Formula & Space group & Case & Theory & Remark & Result \\
\hline
Ga$_{6}$MoHf & P4/mmm & neutral Ga-on-Mo antisite defect, 32 atoms/cell & GGA-PBEsol & - & density of states N(E) averaged over approximately E$_{F}$ ± 0.4 eV 0.358 states/eV per atom \\
B1 ScAs (001) & - & 16.2 Å slab & r²SCAN & doubtful & workfunction 4.4 eV \\
AuAs$_{2}$F$_{12}$ & P$\bar{1}$ & Cl substituting for F (site 5 of 6), sublattice concentration 1/24 & OFR2 & - & density of states N(E) averaged over approximately E$_{F}$ ± 0.4 eV 0.168 states/eV per atom \\
ZrMgO$_{3}$ & R$\bar{3}$ & - & HISS & - & calculated E$_{gap}$ 7.2 eV \\
Sn$_{4}$SeTe$_{3}$ & P2/c & Sb substituting for Se, sublattice concentration 1/4 & HSE & doubtful: it includes the strain energy of another functional's geometry & energy of substitution 0.7 eV \\
Ba$_{2}$SH$_{2}$ (11$\bar{2}$0) & P$\bar{3}$m1 & 8.9 Å slab & HSE & - & film thickness t from the outermost nuclear positions 6.558 Å; minimum nearest-neighbour distance 2.555 Å \\
V8W5 & R-3m & neutral W vacancy (6-fold site), 52-atom cell & GGA-PBEsol & - & density of states N(E) averaged over approximately E$_{F}$ ± 0.4 eV 0.969 states/eV per atom \\
GaAl3As3Sb & Amm2 & Sn substituting for Al (next to 2 As and 2 Sb), 1 in 12 & GGA-PBEsol & - & calculated energy of the lowest unoccupied state relative to the highest occupied state 0.000 eV \\
FeCo3Ni3 & P63/m & neutral Co vacancy, 28-atom cell & r²SCAN & - & mean outward NN displacement Δr around the defect -0.026 Å; largest displacement of a host atom 0.057 Å \\
CuAu$_{3}$Pd$_{2}$ & C2/m & neutral Pd vacancy defect (site 3 of 3), 36-atom host supercell, chemical potentials taken from the elemental phases & r²SCAN & - & E$_{f}$ 0.9 eV \\
YNi5B2 & Immm & - & HSE & - & density of states N(E) averaged over approximately E$_{F}$ ± 0.4 eV 0.327 states/eV per atom \\
Ti$_{4}$P$_{5}$ & I4/m & - & rVV10 & - & reflectivity at 589 nm 52.31 %; refractive index at 589 nm 3.587; optical constant k at λ = 589 nm 3.007; refractive index at 193 nm 1.459; optical constant k at λ = 193 nm 2.079 \\
IrNb$_{2}$S$_{6}$ & C2/m & - & rMS-RPBEl & doubtful: it includes the strain energy of another functional's geometry & formation energy from the elements -0.7 eV per atom \\
AgSr$_{5}$O$_{6}$ & C2/m & neutral Sr interstitial, 36 atoms/cell & HSE & doubtful: a label or description may not fit the structure that was computed & density of states N(E) averaged over approximately E$_{F}$ ± 0.4 eV 0.171 states/eV per atom \\
BaPtAl2 & R3m & (11-20) surface, 10.9 Å film & rev-vdW-DF2 & - & workfunction 3.2 eV \\
Ti3WGe4Si4 & P2 & Nb substituting for Ti (next to 6 Ge, 4 Si, 2 Ti and 2 W), 1 in 6 & HSE & - & energy of substitution 0.3 eV \\
CoHf$_{4}$Zr & P4/mmm & - & GAM & - & density of states N(E) averaged over approximately E$_{F}$ ± 0.4 eV 1.170 states/eV per atom \\
Al$_{3}$Zn$_{4}$ & P6$_{3}$/m & - & HSE & doubtful: it includes the strain energy of another functional's geometry & formation energy from the elements 0.1 eV per atom \\
ScHfRuCo & P4mm & (110) surface, 6.7 Å film & r²SCAN & doubtful & workfunction 4.4 eV \\
Ga$_{3}$In$_{4}$As$_{2}$Sb$_{5}$ & P1 & neutral In-on-As antisite defect (next to 4 Ga and 2 In), 28-atom host supercell, chemical potentials taken from the elemental phases & PET-OMAD-S (machine-learned potential) & - & E$_{f}$ 0.2 eV \\
AlGaAsSb & Pmc2$_{1}$ & - & GGA-PBEsol & - & G$_{VRH}$ 33.43 GPa; isotropic Young's modulus in the Voigt–Reuss–Hill (VRH) scheme 84.85 GPa; Voigt-Reuss-Hill Poisson ratio ν$_{VRH}$ 0.269; empirically estimated Vickers hardness 5.047 GPa; polycrystalline P-wave velocity 4.734 km/s \\
Zn$_{5}$Sc$_{4}$Ca (101) & P4/mmm & 13.2 Å slab & r2SCAN+D3(BJ) & - & workfunction 3.4 eV \\
Fe$_{3}$Ta$_{2}$La (110) & P4/mmm & 10.7 Å slab & r²SCAN & doubtful: the cells may be in different spin or electronic states, so their differences needn't come from the stated change & surface energy 1.3 J m⁻² \\
Zn$_{3}$PdBa$_{4}$ & Pmm2 & neutral Pd vacancy defect, 32-atom host supercell, chemical potentials taken from the elemental phases & r²SCAN & - & E$_{f}$ 1.6 eV \\